Task: estimate the DD-PBE0 on HSE06 geometries result for B on Si's site next to Zr on Si's site in α-quartz SiO2 [P3221] (charge 0, spin 1/2, about C1 symmetry, nucleus: Si with 4 O at 1.60 to 1.61 Å, 4.3 Å from the atom with the most spin) (remark: the isotropic part lacks core polarization).
Answer: isotropic hyperfine constant a(²⁹Si) -1.02 MHz and ²⁹Si dipolar hyperfine coupling T (A∥ = a<sub>iso</sub> + 2T) -0.20 MHz

Task: estimate the LAK on r2SCAN geometries result for a Zn atom (bonded to 4 O; 3.25 Å from the defect) at an O vacancy (charge +2; the missing O was bonded to 1 Ga and 2 Zn; nearest metals Zn at 2.4 Å, Ga at 2.4 Å, Zn at 3.0 Å, Zn at 3.2 Å and Zn at 3.5 Å) in a-GaZnO (Ga:Zn = 1:2) (remark: such values missed their lab check; a learned potential made the glass).
Answer: zinc-67 quadrupolar coupling C_Q 17.4 MHz

Q: What does PBEsol on HSE06 geometries give for the Cu<sub>i</sub>-Sc<sub>Hf</sub> associate in monoclinic hafnium oxide [P2<sub>1</sub>/c, No. 14] (charge -1, spin 1/2, about C1 symmetry, nucleus: Hf with 7 O at 2.08 to 2.26 Å and 1 Cu at 2.68 Å, 2.68 Å from the atom with the most spin) (remark: this charge is never the stable one)?
A: The N↑ − N↓ in the atom's Voronoi cell is 0.087 electrons.

Q: What does PBEsol on r2SCAN geometries give for Ru-site Pt in amorphous Ru<sub>46</sub>W<sub>28</sub>N<sub>26</sub> (mean over sites) (remark: not checked against measurements; a learned potential made the glass; the glass settled further at some sites; only 2 sites gave a value)?
A: The substitution energy with bulk Pt and bulk Ru as reference states is 0.07 eV.